[DFT-r2SCAN] hexagonal vanadium nitride (P-6m2), solute Fe atoms, chemical-potential range limited by precipitation of the pure elements or by vacancies forming spontaneously, without other compounds as competing phases (remark: this method missed its lab check): equilibrium activation energy of diffusion by V vacancies, from its most stable site (V-rich) = 6.80 eV, equilibrium activation energy of diffusion by V vacancies, from its most stable site (N-rich) = 4.09 eV